DFT results

Compound, Theory, Remark, "log10 of the reverse rate coefficient in s⁻¹ per surface site at 300 °C, for unit coverages of the reacting species"
MoCl2* dissociation to MoCl* + Cl* over the hexagonal MoSi2(10-11) surface with Si termination, harmonic transition-state theory on r2SCAN+rVV10//rev-vdW-DF2, "the same calculation in rev-vdW-DF2 missed its lab check on barriers; the barrier may be too low, as DFT didn't follow the whole path; the barrier may be far too high, as the path may not begin at the reactant's lowest pose; the path may not begin at the reactant's pose", 4.6